DFT results

With r²SCAN, we obtain for S at the Σ11 (113)[11̄0] symmetric tilt grain boundary of fcc Au (one solute atom per 0.71 nm²) (remark: not checked against measurements) a free-surface segregation energy from a substitutional site in bulk Au (negative if bound) (solute left where the cleavage finds it) of -1.75 eV.